According to DFT-r2SCAN, SrAs2O6 (P-31m) has a degree of elongation of the equilibrium particle shape of 1, an ECS flatness of 1.01, a Wulff-averaged surface energy of 0.75 J/m², a formation energy of a 5 nm nanoparticle of -1.856 eV/atom, a sphericity of the Wulff shape of 0.91 and a proportion of the equilibrium crystal habit covered by {0001} faces of 0.0 %.
According to r²SCAN+rVV10, Pr5Ge2Te2 (Cmce) has a degree of elongation of the equilibrium particle shape of 1.03, an ECS flatness of 1.491, a fraction of the Wulff shape covered by the predominant {hkl} family of 36 %, a Wulff-averaged surface energy of 0.87 J/m², a formation energy of a 5 nm nanoparticle of -1.053 eV/atom and a sphericity of the Wulff shape of 0.90.
According to r²SCAN+D4, TiSe5 (Cmcm) has a degree of elongation of the equilibrium particle shape of 1.31, an ECS flatness of 2.96, a fraction of the Wulff shape covered by the predominant {hkl} family of 56 %, a Wulff-averaged surface energy of 0.25 J/m², a formation energy of a 5 nm nanoparticle of -0.585 eV/atom and a sphericity of the Wulff shape of 0.72.
According to r²SCAN+rVV10, Ni(C2H3N)2Br2·4H2O (P21/c) has a degree of elongation of the equilibrium particle shape of 1.48, an ECS flatness of 1.02, a fraction of the Wulff shape covered by the predominant {hkl} family of 31 %, a Wulff-averaged surface energy of 0.21 J/m², a formation energy of a 5 nm nanoparticle of -0.552 eV/atom and a sphericity of the Wulff shape of 0.868.
According to r²SCAN+rVV10, LaZrN2 (R-3m) has a degree of elongation of the equilibrium particle shape of 1.04, an ECS flatness of 1, a fraction of the Wulff shape covered by the predominant {hkl} family of 93 %, a Wulff-averaged surface energy of 1.33 J/m², a formation energy of a 5 nm nanoparticle of -1.666 eV/atom and a sphericity of the Wulff shape of 0.83.
At the r²SCAN+rVV10 level, Sc2Ge (Pnma) shows a degree of elongation of the equilibrium particle shape of 1.06, an ECS flatness of 1.048, a fraction of the Wulff shape covered by the predominant {hkl} family of 21 %, a Wulff-averaged surface energy of 1.55 J/m², a formation energy of a 5 nm nanoparticle of -0.514 eV/atom and a sphericity of the Wulff shape of 0.96.
At the DFT-r2SCAN level, SmFe2Co2B (Cmm2) shows a degree of elongation of the equilibrium particle shape of 1.059, an ECS flatness of 1.01, a Wulff-averaged surface energy of 2.14 J/m², a formation energy of a 5 nm nanoparticle of 0.029 eV/atom and a sphericity of the Wulff shape of 0.97.
At the DFT-r2SCAN level, Sc4SeS2 (Cmcm) shows a degree of elongation of the equilibrium particle shape of 1.03, an ECS flatness of 1.06, a fraction of the Wulff shape covered by the predominant {hkl} family of 43 %, a Wulff-averaged surface energy of 0.854 J/m², a formation energy of a 5 nm nanoparticle of -1.548 eV/atom and a sphericity of the Wulff shape of 0.89.
According to DFT-r2SCAN, HfPtAl (P-62m) has a degree of elongation of the equilibrium particle shape of 1, an ECS flatness of 1.02, a fraction of the Wulff shape covered by the predominant {hkl} family of 48.4 %, a Wulff-averaged surface energy of 1.93 J/m², a formation energy of a 5 nm nanoparticle of -0.849 eV/atom and a sphericity of the Wulff shape of 0.96.
According to r²SCAN+rVV10, perovskite-type GdRh3B has a degree of elongation of the equilibrium particle shape of 1, an ECS flatness of 1, a fraction of the Wulff shape covered by the predominant {hkl} family of 33 %, a Wulff-averaged surface energy of 2.50 J/m², a formation energy of a 5 nm nanoparticle of -0.507 eV/atom and a sphericity of the Wulff shape of 0.97.
According to DFT-r2SCAN, ScHf5 (P-62m) has a degree of elongation of the equilibrium particle shape of 1.08, an ECS flatness of 1, a fraction of the Wulff shape covered by the predominant {hkl} family of 42 %, a Wulff-averaged surface energy of 1.904 J/m², a formation energy of a 5 nm nanoparticle of 0.328 eV/atom and a sphericity of the Wulff shape of 0.96.
According to DFT-r2SCAN, monazite-type BiPO4 (P21/c) has a degree of elongation of the equilibrium particle shape of 1.358, an ECS flatness of 1.24, a fraction of the Wulff shape covered by the predominant {hkl} family of 27 %, a Wulff-averaged surface energy of 0.51 J/m² and a formation energy of a 5 nm nanoparticle of -2.035 eV/atom.